amorphous InGaZnO4 generated with a cooling rate of 3 K/ps, O atom (neighbours Zn at 1.95 Å (which has 4 O), Ga at 2.03 Å (5 O), In at 2.15 Å (3 O), In at 2.15 Å (6 O); 3.32 Å from the defect) at an O vacancy (charge +1; the missing O was bonded to 1 In, 1 Ga and 2 Zn; nearest metals In at 1.7 Å, Ga at 2.0 Å, Zn at 2.3 Å, Zn at 2.6 Å and Ga at 3.5 Å) by r²SCAN (remark: not checked against measurements; a learned potential made the glass; this form is never the stable one in HSE06) => ¹⁷O a_iso -20.4 MHz, ¹⁷O hyperfine tensor eigenvalue closest to zero -11.6 MHz, ¹⁷O hyperfine principal value (intermediate in magnitude) -11.7 MHz, largest-magnitude principal component of the oxygen-17 hyperfine interaction -37.9 MHz
beta-Ga2O3 [C2/m], N on O's site next to a vacancy of O, in its lowest form at each charge by HSE06 (remark: not checked against measurements) => lowest diagonal component of the elastic dipole tensor in its principal axes, for charge state +1 and a Fermi level at the valence band edge (positive if it swells the crystal) 6.4 eV, middle eigenvalue of the elastic dipole tensor, charge state +1, EF at the valence band maximum (positive for lattice expansion) 6.9 eV, largest elastic dipole eigenvalue at charge +1, Fermi energy at the valence-band maximum (positive if the lattice expands) 12.6 eV
C [Fd-3m], in tension along [110], other stresses relaxed by RPBE (remark: the same calculation in r2SCAN missed its lab check; in r2SCAN an instability sets in before the peak) => ideal tensile strength (first maximum of the true stress) 110.7 GPa
the reaction AlHI2* → AlI2* + H* on Al-terminated Al3Ta(110) by rev-vdW-DF2 => length of the breaking Al-H bond in the transition state 2.61 Å, rigid-slab imaginary frequency at the first-order saddle point, given as a positive number 343 cm-1, net adsorbate charge at the transition state from Bader analysis -1.16 e, ΔZPE‡ (forward) -0.06 eV
monoclinic HfO2 [P21/c], interstitial H next to interstitial H, in its lowest form at each charge by r²SCAN (remark: not checked against measurements) => V_rel (q = 0) 3.7 Å^3, rate of change of formation energy with (001) in-plane biaxial tensile strain at charge 0 -64 meV/%, dE_f/dε (uniaxial stress ∥ [100], tensile ε > 0, q = 0) -8 meV/%
atomic Cl adsorbed on Ni/Si-terminated NiSi(010) (axes b < a < c) by detailed balance with unit sticking on r2SCAN+rVV10//rev-vdW-DF2 (remark: the same calculation in rev-vdW-DF2 missed its lab check on binding energies) => log10 k_des(200 °C) in s⁻¹ -25.6, log10 k_des(300 °C) in s⁻¹ -18.7, log10 k_des(400 °C) in s⁻¹ -13.9
α-cristobalite SiO2(101) slab with single (Q3) silanols at a coverage of 4.9 nm⁻², N atom (in C4H12NO3Si; bonded to 2 C and Si; accepting an H bond from O) of the adsorbed product of the step O-SiMe2(NMe2)* + O3 → O-SiMe2(NMeCH2-OOOH)* (earlier: SiMe2(NMe2)2 binds at O-H and loses NMe2 as HNMe2), θ = 0.61 nm⁻² by HSE06 ΔSCF on r2SCAN+rVV10 geometries (remark: not checked against measurements; the product may have lower forms) => N 1s photoemission peak shift on the binding-energy scale, taking N coordinated to 2 C and one Si in vapor-phase SiMe2(NMe2)2 as zero 1.14 eV
bare Mo(110), reaction MoO2Cl2 → MoOCl2* + O* at a full inhibitor layer of acetylacetone (enol) (bound by Hacac → C5H7O2* + ½ H2; 3.3 per nm²), 1.54 nm² cell, gas at 10 Pa by transition-state theory on rev-vdW-DF2//r2SCAN+rVV10 (remark: not checked against measurements; from a constrained structure, not a true saddle; the inhibitors move aside, over an unknown barrier; the top may be a constrained point on the way into the layer; with estimated vibrations) => log10 of the rate constant of the reverse reaction in s⁻¹ at 400 °C -0.1
initially bare AlN(10-10), after replacing 6.5 N per nm² by 3 F each, reaction N(surface) + 3 HF(g) → 3 F(surface) + NH3(g), 0.93 nm² cell by r2SCAN+rVV10 (remark: not checked against measurements; a rebuilt layer, which a real surface needn't reach) => average ΔE of reaction over the coverage range from zero to the present coverage -5.27 eV, ΔEr averaged over the coverage interval starting at 4.3 nm⁻² and ending at this coverage -4.36 eV
bare W(110) surface, tricarbonyl(2,3-dimethylbutadiene)ruthenium adsorbed, slab cell with a surface area of 1.13 nm² by optB88-vdW//r2SCAN+rVV10 (remark: not checked against measurements) => E_ads of the molecule (negative = bound) -4.75 eV
cubic Ir (iridium) [Fm-3m, no. 225], sheared along [001] on (110), cell otherwise free to relax by r²SCAN (remark: past the first instability in r2SCAN) => volume strain εV under 14% applied shear strain 2.1 %, volume strain εV under 17.5% applied shear strain 3.3 %, volume strain εV under 21% applied shear strain 4.7 %, volume strain εV under 24.5% applied shear strain 6.2 %, volume strain εV under 26.2% applied shear strain 7.0 %, volume strain εV under 28% applied shear strain 7.8 %
Os [P63/mmc], free-standing 2.12 nm diameter [2-1-10] nanowire, 69 atoms per repeat, 300 K, current along the wire by RPBE on rescaled r2SCAN geometries (remark: not checked against measurements; the k-mesh may miscount a channel) => ballistic conductance 55.1 G₀, area-normalized ballistic conductance 1.19 ×10¹⁵ S/m², ratio of ballistic conductance per cross-sectional area to that of the bulk 1.02, ratio of electrical conductivity to that of the bulk for a common constant relaxation time 0.736
Zr–O bond cleavage in Zr(OH)3-OZr(OH)3 (a cluster model of ZrO2) by H2PO4⁻ in aqueous solution, 1 M etchant, 3 extra explicit solvent waters, competing path to the lowest found, bond from metal to incoming group forms first by r2SCAN-D4/SMD//B3LYP-D4 (remark: this method missed its lab check; the metal has fewer neighbors than in many solids, so may react far more easily than its film; the metal may hold too few waters; ωB97M-V's barriers on metals are below measured ones; forms with a further bridge, which can be much lower, were left out) => ΔG‡ at 25 °C (maximum rise in G from the reactants or any prior minimum) 48.3 kJ mol⁻¹
freestanding (111)-oriented Hf0.5Zr0.5O2 thin film 2 cation layers thick, cut from the ferroelectric orthorhombic Pca2_1 phase, polar axis along c, alternating Hf and Zr planes, 4 H2O adsorbed on each surface and 1 H⁺ transferred from the positive to the negative surface per 45 Å² cell by one-shot HSE06 on r2SCAN+rVV10 orbitals and geometries (remark: not checked against measurements; the lowest empty level may be a vacuum state; some molecules are loosely bound and turn easily; sensitive to the arrangement of H; the k-mesh can miss a band edge) => electron affinity (positive polarization face) 1.51 eV, EA of the negatively polarized surface 0.48 eV, calculated VBM–CBM gap (counting any surface states) 5.49 eV
additional O atom in a-Ir45Ta55, in one cell, at the highest saddle of the easiest endless path, with nearby atoms Ta 2.01, Ta 2.04, Ta 2.12, Ir 2.21 Å away, without zero-point energy by r²SCAN (remark: not checked against measurements; a site's energy may be too low, if the glass itself settled; for H in metallic glasses such barriers are mostly above the measured ones; a learned potential made the glass) => activation energy for diffusion 2.27 eV
interstitial H near the interface of SiO2 on Si0.75Ge0.25(001) strained to Si, 5.4 Å into the amorphous SiO2 from interface 1, bonded to 1 O at charge +1, bonded to 1 Si at charge -1, Fermi level at the VBM of Si0.75Ge0.25, against H2 molecules by HISS (remark: one site in one model; not checked against measurements) => defect formation energy E_f for q = +1 1.32 eV, defect formation energy E_f for q = 0 2.28 eV
Hf0.5Zr0.5O2:Ga (Pca2₁, 6.25% cation-site substitution, 1.56% of O sites vacant for charge balance), stress-free, Hf15Zr15Ga2O63 SQS supercell, one configuration by r²SCAN (remark: not checked against measurements) => tr(ε∞)/3 4.81
pristine Ru(0001), C atom (bonded to 3 H and Pt) of intact adsorbed Pt(MeCp)Me3, θ = 0.99 nm⁻² by RPBE ΔSCF on r2SCAN+rVV10 geometries (remark: its lab check passed, but had no case like this; partly dissociated, with a bond stretched by over 18%; at best metastable, as a reacted form is lower; a charge-transfer final state, so the main line may lie higher) => EB(C 1s) (EF = 0, calibrated to one experimental line) 283.83 eV
180° ferroelectric domain wall parallel to (010) in the polar orthorhombic (Pca2_1) phase of Hf0.5Zr0.5O2, with the tetragonal pattern kept and the polar layers shifted by half a cell, cations ordered in planes that alternate along c, at -1% biaxial strain across the polar axis by PBEsol (remark: not checked against measurements) => domain-wall energy 336 mJ/m², rigid-wall hopping barrier for one step, O staying in its cation tetrahedron 85.7 mJ/m², ΔP across the domain wall with O confined to its cation tetrahedron 115.0 μC/cm2
dissociation of gas-phase PtO(OH)2⁺ into Pt(OH)2⁺ and O by ωB97M-V//ωB97X-D3(BJ) (remark: not checked against measurements; a ground state's spin is unsure) => dissociation energy at 0 K 3.00 eV
gaseous Ir(EtCp)(CO), name: carbonyl(ethylcyclopentadienyl)iridium by binary-encounter-Bethe (BEB) theory on Hartree-Fock orbitals with an ωB97M-V threshold (remark: not checked against measurements; Hartree-Fock's electronic state may differ from DFT's; a ground state's spin is unsure) => electron-impact TICS at 50 eV 22.2 Å², electron-impact TICS at 70 eV 23.7 Å², electron-impact TICS at 100 eV 23.3 Å², electron-impact TICS at 200 eV 18.8 Å², electron-impact TICS at 500 eV 11.2 Å², electron-impact TICS at 1000 eV 6.82 Å²
the reaction Al(CH3)2ClF* → Al(CH3)2F* + Cl* on Al-terminated Al3Ti(110) by r2SCAN+rVV10//rev-vdW-DF2 (remark: this method puts whole depositions too far uphill) => ΔrE for separately adsorbed species 0.05 eV
B2 ruthenium aluminide, ruthenium-site vanadium by r²SCAN (remark: not checked against measurements) => one third of the trace of the isotropic elastic dipole tensor, Tr(P)/3 (positive if the defect expands the lattice) 3.1 eV
methylated silica glass (SiCOH) with equal numbers of methyl groups and Si atoms (simulation cell Si22C22O33H66), one H2O molecule, at one supercell's bottleneck, with a closest H–H contact of 1.97 Å and its centre 1.9 Å from the nearest atom of the empty host by rev-vdW-DF2 on r2SCAN+rVV10 geometries (remark: not checked against measurements; the glass is a bond-switching model; a lower path may be missing) => gas permeation barrier, taken as the maximum insertion energy along the easiest path through the glass with respect to the free gas -0.12 eV, ETS − E_min for diffusion (TS: highest point of the easiest path through the glass, min: lowest-energy site) 0.39 eV
process (CF3)2CHOH(g) + e⁻ → CF3CH(O)CF3⁺(g, rearranged) + H(g) + 2e⁻, parent molecule: hexafluoroisopropanol by PBE0-D3(BJ)//ωB97X-D3(BJ) => thermodynamic energy threshold E_thr at 0 K 12.65 eV
ZnEt2 adsorbed on amorphous Al2O3 with 7.2 OH per nm², coverage 0.45 per nm², reacted: split into ZnC2H5 (on O) and C2H5 (on Al), 1 Zn-C bond opened by r2SCAN+rVV10 (remark: not checked against measurements; one small patch, and a learned potential made the glass; the surface is metastable, as it has a lower form; other products may be lower) => reactive chemisorption energy, gas-phase reference (negative = exothermic) -1.45 eV
AlHF2 adsorbed on Rh(111) by r2SCAN+rVV10//rev-vdW-DF2 (remark: the same calculation in rev-vdW-DF2 missed its lab check; a bond is so stretched that an adsorbate may be little more than its pieces; the slab's lower magnetic state isn't used) => energy of adsorption (negative = exothermic) -2.82 eV, formation energy with Al(s), HF(g) and H2(g) as reference states -4.99 eV
acidic Si–N hydrolysis (cluster: Si(OH)3-NHSi(CH3)3, model for: SiCN, etchant: aq. H3O⁺), associative pathway, 3 additional explicit waters, etchant concentration 1 mol/L by ωB97M-V/C-PCM//B3LYP-D4 (remark: this method missed its lab check; the change with temperature is unreliable; ωB97M-V's Si-N barriers are far below those from measured etch rates) => decadic logarithm of the Eyring–Polanyi rate per bond in s⁻¹ at 80 °C with etchant at 1 mol dm⁻³ 4.8, decadic logarithm of the Eyring–Polanyi rate per bond in s⁻¹ at 160 °C with etchant at 1 mol dm⁻³ 4.3
nitrogen ad-atom on a free-standing InSe sheet one layer thick by dielectric-dependent range-separated hybrid r2SCAN (remark: the same atoms are lower as another defect; such values missed their lab check) => (+1/0) thermodynamic transition level above the valence band edge 0.88 eV, (+1/0) thermodynamic transition level below the conduction band edge 2.30 eV, absolute (+1/0) transition level (vacuum level = 0) -6.07 eV, (0/-1) thermodynamic transition level above the valence band edge 2.62 eV, (0/-1) thermodynamic transition level below the conduction band edge 0.56 eV, absolute (0/-1) transition level (vacuum level = 0) -4.33 eV
Si(100)-(2×1), with one F on each dimer atom, etch step (*Si)2(*SiF)SiF + F2(g) → (*Si)2SiF2 + *SiF2 (F2 breaking the Si-Si dimer bond; biaxially strained by +2%), 1.23 nm² cell by r2SCAN+rVV10 => length of the new Si-F bond in the product (shorter of two) 1.58 Å, length of the new Si-F bond in the product (longer of two) 1.58 Å
the aqueous conversion of [LaF(H2O)8]²⁺ (capped square antiprismatic, singlet) to [LaF(H2O)6]²⁺ (capped trigonal prismatic, singlet), balanced by liquid water by PBE0-D3(BJ)/SMD//B3LYP-D4 with no outer waters (remark: not checked against measurements) => Gibbs energy change under standard-state conditions at 25 °C -12.2 kJ mol⁻¹
non-crystalline In-Zn oxide of metal composition In:Zn = 1:3, O atom (bonded to 3 In and 1 Zn; 3.69 Å from the defect) at interstitial H (charge +1; as a hydroxyl; nearest metals Zn at 2.3 Å, Zn at 2.4 Å, Zn at 2.4 Å, Zn at 2.6 Å and Zn at 2.6 Å) by HSE06 on r2SCAN geometries (remark: such values missed their lab check; a learned potential made the glass) => ¹⁷O NMR quadrupolar coupling parameter C_Q -1.86 MHz